compound  system  functional  remark  outward E_kin of Zn(SH) after escape (estimate for 10.83 eV recoil) [eV]  outward E_kin of Zn(SH) after escape (estimate for 11.79 eV recoil) [eV]
zinc-blende ZnS(110), with one H2S for each top Zn, a third of them split into SH and H  recoil ejection of Zn(SH) from the surface, surface-normal impulse toward the vacuum on all of Zn(SH), linked to the slab by 3 Zn–S bonds, its Zn located 2.71 Å below the uppermost atom, 1.22 nm² cell at 0 K  r2SCAN molecular dynamics  not checked against measurements  0.23  3.42